HSE06 on r2SCAN geometries predicts that an O atom (bonded to 3 In and 1 Ga; 3.85 Å from the defect) at interstitial H (charge -1; as a hydroxyl; nearest metals In at 2.5 Å, Ga at 2.7 Å, In at 2.8 Å, In at 2.8 Å and Ga at 2.9 Å) in a-InGaO (In:Ga = 2:1) (remark: such values missed their lab check; a learned potential made the glass; it may ionize in a larger cell; metals trap two of the electrons, and in HSE06 such forms are almost never as stable as charge +1; includes a lasting rearrangement of the glass) has a nuclear quadrupole coupling constant C_Q of ¹⁷O of 5.08 MHz. r²SCAN gives the 12 O atoms (those within 4 Å of the defect) at an O vacancy holding one H (charge +1; as H on metal; the missing O was bonded to 1 In and 3 Zn; nearest metals Zn at 2.0 Å, Zn at 2.1 Å, In at 2.4 Å, Zn at 2.8 Å and Zn at 3.4 Å) in a-InZnO (In:Zn = 1:3) (remark: not checked against measurements; a learned potential made the glass; without the cell's charged background, about 0.2 eV higher per unit of positive charge) an initial-state contribution to the mean oxygen 1s binding-energy shift from the same atoms in the absence of the defect of 0.11 eV. LAK on r2SCAN geometries predicts that an O atom (bonded to 2 In and 1 Zn; 2.89 Å from the defect) at interstitial H (charge -1; as H on metal; nearest metals Zn at 1.6 Å, Ga at 1.7 Å, Ga at 3.2 Å, Ga at 3.5 Å and Zn at 3.6 Å) in amorphous In-Ga-Zn oxide (In:Ga:Zn = 2:3:1) (remark: such values missed their lab check; a learned potential made the glass; usually not the lowest form at this charge) has a nuclear quadrupole coupling constant C_Q of ¹⁷O of 4.53 MHz. r²SCAN predicts that a •As≡Ga2Al dangling bond with an added F, near the Al2O3/GaAs(001) interface with As termination (1.0 Å into the GaAs from interface 2, the lower As-terminated (001) face of GaAs against Al2O3) (remark: one site in one model; shallow levels aren't counted; a lower structure may be missing; the passivant doesn't stay bonded at the defect; includes a wider rearrangement of the stack; the defect moves or rebonds away from this site) has a most stable defect charge state with the Fermi energy at the valence-band maximum of GaAs of -1 e and a stable charge state at the CBM of GaAs of -2 e. HSE06 ΔSCF on r2SCAN+rVV10 geometries gives a surface Si atom (bonded to 3 Si, and to Cu of the adsorbate; 0.1 Å below the adsorbate-free surface's top heavy atom) beside the adsorbed product of the step Si-H* + Cu(hfac)2 → Si-Cu(hfac)* + Hhfac on Si(100)-(2×1), with one H on each dimer atom (coverage 0.85 per nm²) (remark: its lab check passed, but had no case like this; the product may have lower forms) a Si 2p3/2 core ionization energy (relative to the vacuum level of the surface with no adsorbate, calibrated using one experimental peak) of 104.04 eV and a ΔBE(Si 2p3/2) vs. the substrate peak of 0.13 eV. GGA-PBEsol predicts that a single Sn adatom on monolayer 1T-ZrS2 (remark: the same calculation in r2SCAN+rVV10 missed its lab check on metal adatoms) has an adatom binding energy relative to the free atom (negative = bound) of -3.102 eV. r2SCAN-D4/SMD//B3LYP-D4 predicts that the aqueous cleavage of the Si-N bond of Si(OH)3-NHSiH3 (a cluster model of silicon nitride) by HF2⁻ (6 further explicit waters, etchant at 1 mol/L, an alternative to the lowest path found, associative path) (remark: this method missed its lab check; ωB97M-V's Si-N barriers are far below those from measured etch rates) has a Gibbs free energy of activation ΔG‡ at 25 °C for the greatest climb from the reactants or any previously reached minimum of 48.8 kJ/mol. r2SCAN ΔSCF on r2SCAN+rVV10 geometries gives an O atom (in C4H13N2O3Si; bonded to 2 O) of the adsorbed product of the step O-SiH(NMe2)2* + O3 → O-SiH(NMe2)(NMeCH2-OOOH)* (earlier: SiH(NMe2)3 binds at O-H and loses NMe2 as HNMe2) on α-cristobalite SiO2(101) with 4.9 single silanols per nm² (coverage 0.61 per nm²) (remark: its lab check passed, but had no case like this; the product may have lower forms; less sure, as electrons probably drifted into a level that the hole pulls down) an O 1s core ionization energy (relative to the vacuum level of the surface with no adsorbate, calibrated using one experimental peak) of 540.49 eV, a ΔBE(O 1s) vs. the substrate peak of 2.52 eV and a final-state contribution to the O 1s core-level shift relative to the substrate peak of -0.55 eV. TASK gives N-decorated O vacancy near the interface of amorphous HfO2 on amorphous InGaZn4O7 (2.7 Å into the amorphous InGaZn4O7 from interface 1) (remark: one site in one model; shallow levels aren't counted; the passivant doesn't stay bonded at the defect; includes a wider rearrangement of the stack; a more oxidized form may be more stable; its depth differs with its charge) an equilibrium trap charge state with EF at Ev of a-InGaZn4O7 of 5 e. harmonic transition-state theory on rev-vdW-DF2 gives the reaction Ru(cymene)(tmm)* → Ru(tmm)* + cymene* on Ru(0001) precovered with 3.8 NH per nm² (1.59 nm² cell, cymene: p-cymene, tmm: trimethylenemethane) (remark: this method missed its lab check on clean surfaces' barriers; the path may rise further; any barrier to entering the layer is left out; only an estimate, as no saddle converged; may be too fast, as any rise to the separated fragments isn't counted) a log10(reaction probability per collision from the gas) at 300 °C, site blocking by the layer ignored of -6.1. r²SCAN gives Nb-substituted α-Ga2O3 (R-3c) ([Nb] = 1.3×10²¹ cm⁻³, 3.12% of Ga sites) (periodic array of neutral dopants, at the undoped r2SCAN lattice, no spin-orbit coupling) (remark: the same calculation in HSE06 missed its lab check; dopant states pin the Fermi level, so the carrier count is an estimate) a m*e,opt of the undoped host in the RBA at matched carrier density of 0.302 m_e and an unscreened ħω_p (undoped host, rigid bands, same electron concentration) of 0.843 eV. r2SCAN+rVV10 gives the ligand transfer F* + Ga(NMe2)3 → NMe2* + GaF(NMe2)2, which hands NMe2 to a top Al atom (originally bonded to 5 F) on (01-12) surface of α-AlF3 at its pentacoordinate site (1.92 nm² cell) a zero-point vibrational energy correction to the adsorption energy before reaction of 0.1 eV. r²SCAN gives an O atom (neighbours Zn at 1.91 Å (which has 3 O), Zn at 1.94 Å (4 O), Zn at 2.01 Å (4 O), Zn at 2.14 Å (4 O); 3.49 Å from the defect) at an O vacancy holding one H (charge 0; as H on metal; the missing O was bonded to 2 In and 2 Zn; nearest metals In at 2.0 Å, Zn at 2.1 Å, In at 2.2 Å, Zn at 2.2 Å and Zn at 3.5 Å) in amorphous In-Ga-Zn oxide (In:Ga:Zn = 1:1:2) (remark: a learned potential made the glass; this form is never the stable one in HSE06) a s-like net spin within the atom's PAW radius of 0.003 electrons and a p contribution to the atom's net spin in its projector augmented-wave (PAW) sphere of 0.036 electrons. PBEsol + non-self-consistent spin-orbit coupling on rescaled r2SCAN geometries predicts that a freestanding [2-1-10]-oriented nanowire, 0.64 nm in diameter, of hexagonal Re (space group P63/mmc) (6 atoms per repeat, 300 K, current along the wire) (remark: not checked against measurements) has a G_ball of 5.60 G₀, a ballistic conductance per unit cross-sectional area of 1.37 ×10¹⁵ S/m², a ballistic conductance per unit area normalised by its bulk value of 1.41 and a σ/σ_bulk in the constant relaxation time approximation with τ = τ_bulk of 1.29. PBEsol on HSE06 geometries predicts that Hf-site Au (AuHf) in HfZrO4 (space group Pc) (polar orthorhombic phase, Hf and Zr in alternate (001) planes, charge 0, spin 1/2, about C1 symmetry, nucleus: Zr with 7 O at 2.02 to 2.26 Å, 2.13 Å from the atom with the most spin) (remark: hardly checked against measurements for such a metal; the isotropic part lacks core polarization) has an axial hyperfine parameter b of ⁹¹Zr (defined by A∥ = a + 2b) of 0.18 MHz. harmonic transition-state theory on RPBE//rev-vdW-DF2 gives CHCHCCCHCHC* → CCHCHCC* + C2H2* on Ir(100) a log10(k1/s⁻¹), forward step, T = 200 °C of -0.9, a log10(k1/s⁻¹), forward step, T = 300 °C of 1.6, a log10(k1/s⁻¹), forward step, T = 400 °C of 3.3 and a log₁₀(k_−1/s⁻¹), reverse step, per site with θ = 1 for each reacting adsorbate, T = 300 °C of 0.0.